{"formula": "orthorhombic La2Ag3Au", "sg": "Pmm2, No. 25", "xc": "r2SCAN", "density [g/cm³]": 8.995, "mean distance to the nearest neighbour [Å]": 2.929, "lattice constant a [Å]": 3.715, "lattice constant b [Å]": 4.778, "lattice constant c [Å]": 8.305, "mean distance from the Au site to its 9 nearest neighbours [Å]": 3.116}
{"formula": "trigonal Sr2CdH6", "sg": "P-3m1, No. 164", "xc": "PBEsol", "density [g/cm³]": 4.478, "mean distance to the nearest neighbour [Å]": 2.120, "lattice constant a [Å]": 5.454, "lattice constant c [Å]": 4.228, "mean distance from the Cd site to its 6 nearest neighbours [Å]": 1.999}
{"formula": "orthorhombic Gd2Ni8PbGe", "sg": "Immm, No. 71", "xc": "PBEsol", "density [g/cm³]": 10.15, "mean distance to the nearest neighbour [Å]": 2.466, "lattice constant a [Å]": 4.957, "lattice constant b [Å]": 8.122, "lattice constant c [Å]": 8.646, "mean distance from the Pb site to its 8 nearest neighbours [Å]": 2.599}
{"formula": "tetragonal Ba6InAu", "sg": "I4/mmm, No. 139", "xc": "r2SCAN", "density [g/cm³]": 4.672, "mean distance to the nearest neighbour [Å]": 3.723, "lattice constant a [Å]": 5.993, "lattice constant c [Å]": 22.48, "mean distance from the In site to its 8 nearest neighbours [Å]": 3.544}
{"formula": "orthorhombic NiAgSn8", "sg": "C222, No. 21", "xc": "r2SCAN", "density [g/cm³]": 7.641, "mean distance to the nearest neighbour [Å]": 2.727, "lattice constant a [Å]": 6.453, "lattice constant b [Å]": 11.61, "lattice constant c [Å]": 6.476, "mean distance from the Ag site to its 8 nearest neighbours [Å]": 2.911}
{"formula": "Mg2HgZnS4", "sg": "R3m", "case": "R3m order with 10% unlike pairs", "xc": "HSE06", "density [g/cm³]": 4.038, "mean distance to the nearest neighbour [Å]": 2.433, "lattice constant a [Å]": 4.001, "lattice constant c [Å]": 78.83}
{"formula": "Zn2AuGaSe4", "sg": "I-42m", "xc": "r2SCAN", "density [g/cm³]": 6.275, "mean distance to the nearest neighbour [Å]": 2.453, "lattice constant a [Å]": 5.790, "lattice constant c [Å]": 11.26, "mean distance from the Zn site to its 4 nearest neighbours [Å]": 2.465}
{"formula": "tetragonal Ta2Ni2Al", "sg": "P4/mbm, No. 127", "xc": "r2SCAN", "density [g/cm³]": 11.66, "mean distance to the nearest neighbour [Å]": 2.468, "lattice constant a [Å]": 6.621, "lattice constant c [Å]": 3.289, "mean distance from the Ni site to its 9 nearest neighbours [Å]": 2.553}